TaNbCu₃Al₃ in P4mm, tetragonal | r2SCAN meta-GGA | density of states within about 0.4 eV of the Fermi level 0.516 states/eV per atom
Sc₄As₃S in Cmmm, orthorhombic, neutral S-on-As antisite (site 1 of 2), 32-atom cell | r2SCAN meta-GGA | density of states within about 0.4 eV of the Fermi level 0.294 states/eV per atom
Sc12In3Sn in P4/mmm | DFT (PBEsol) (remark: doubtful: the average over energy may be far from the value at the Fermi level itself, and can even change the other way) | density of states within about 0.4 eV of the Fermi level 1.468 states/eV per atom
Ca₂HfIr₃ in P6₃/mmc, hexagonal, neutral Ca vacancy, 36-atom cell | DFT (PBEsol) | density of states within about 0.4 eV of the Fermi level 0.630 states/eV per atom
Rh2Ga5 in P-1, neutral Ga vacancy (9-fold site), 28-atom cell | r²SCAN+SOC | density of states within about 0.4 eV of the Fermi level 0.272 states/eV per atom
Sc₂Rh₅CuB₂ in P4/mbm, tetragonal, Cu-site Fe, 1 in 4 | vdW-DF2 | density of states within about 0.4 eV of the Fermi level 0.482 states/eV per atom | spin polarisation near the Fermi level -2.00 % | net spin moment of the cell 4.065 μB | largest spin moment on one atom 3.031 μB
TaMo3S7Se in P3m1 | SCAN+rVV10 | density of states within about 0.4 eV of the Fermi level 0.189 states/eV per atom
Nb₂SSe₃ in P6̄m2, hexagonal, Nb-site Sb (site 1 of 3), 1 in 12 | r²SCAN+D3(BJ) | density of states within about 0.4 eV of the Fermi level 0.648 states/eV per atom
TiNb2TaC4 in P4/mmm, W substituting for Ti, 25% W | r2SCAN meta-GGA | density of states within about 0.4 eV of the Fermi level 0.336 states/eV per atom
Nb₁₀Si₇ in P3̄1m, trigonal, neutral Nb self-interstitial, 34-atom cell | r²SCAN+SOC (remark: doubtful: the average over energy may be far from the value at the Fermi level itself, and can even change the other way) | density of states within about 0.4 eV of the Fermi level 0.477 states/eV per atom
NiAl₂O₄ in Fd3̄m, cubic | GAM (remark: doubtful: the cells may differ in a second way, such as a distortion that only some of them made, so their differences needn't come from the stated change) | density of states within about 0.4 eV of the Fermi level 0.449 states/eV per atom
Sn₆Ge₃Si in Cm, monoclinic, neutral Sn vacancy (site 3 of 6), 30-atom cell | HSE06 hybrid DFT | density of states within about 0.4 eV of the Fermi level 0.214 states/eV per atom
La₄RuAu₃ in Pmm2, orthorhombic | HSE06 hybrid DFT | density of states within about 0.4 eV of the Fermi level 0.591 states/eV per atom
BeCdPb₂As₄ in C2, monoclinic | EV93 | density of states within about 0.4 eV of the Fermi level 0.112 states/eV per atom
Ga₄AlN₄P in Imm2, orthorhombic, neutral P vacancy, 50-atom cell | HSE06 hybrid DFT | density of states within about 0.4 eV of the Fermi level 0.077 states/eV per atom
Zr₂AgIn in I4/mmm, tetragonal, neutral In vacancy, 32-atom cell | DFT (PBEsol) | density of states within about 0.4 eV of the Fermi level 0.964 states/eV per atom
Mn₅Fe in P6̄m2, hexagonal | r2SCAN meta-GGA | density of states within about 0.4 eV of the Fermi level 0.990 states/eV per atom
Ta5Mo in P4/mmm, neutral Ta vacancy (site 1 of 3), 24-atom cell | HSE06 hybrid DFT | density of states within about 0.4 eV of the Fermi level 0.945 states/eV per atom
La₂AgBi in P4/mmm, tetragonal | optB88-vdW | density of states within about 0.4 eV of the Fermi level 0.838 states/eV per atom
Zr5Te6 in P-3m1, Mg substituting for Zr (site 1 of 4), 1 in 15 | SOGGA11 | density of states within about 0.4 eV of the Fermi level 0.691 states/eV per atom
MgCu₆O₈ in Fm3̄m, cubic, neutral O vacancy, 30-atom cell | HSE06 hybrid DFT | density of states within about 0.4 eV of the Fermi level 0.325 states/eV per atom
LaCu2O4 in I41/a | r2SCAN meta-GGA (remark: doubtful: the cells may differ in a second way, such as a distortion that only some of them made, so their differences needn't come from the stated change) | density of states within about 0.4 eV of the Fermi level 0.215 states/eV per atom | spin polarisation near the Fermi level 79.74 % | largest spin moment on one atom 0.343 μB
ScNbPd₁₄ in P4/mmm, tetragonal, Pd-site Cd (site 2 of 5), 1 in 28 | r²SCAN+SOC | density of states within about 0.4 eV of the Fermi level 0.859 states/eV per atom
CaPd₁₂ in P6/mmm, hexagonal, Pd-site Co (10-fold site), 1 in 36 | r²SCAN+rVV10 | density of states within about 0.4 eV of the Fermi level 1.238 states/eV per atom | spin polarisation near the Fermi level -13.78 % | largest spin moment on one atom 2.418 μB